DFT results

1T-cobalt ditelluride | DFT-LDA | density of states within about 0.2 eV of the Fermi level: 0.522 states/eV per atom | mean Fermi velocity: 5.510 10⁵ m/s